First-principles data

Q: What does PBEsol give for HgBe3S3Se [P3m1]?
A: The Debye characteristic temperature from elastic data is 376.3 K.

Task: estimate the PBEsol result for Al3BSb2As2 [Pmm2] (remark: doubtful).
Answer: Debye characteristic temperature from elastic data 334.4 K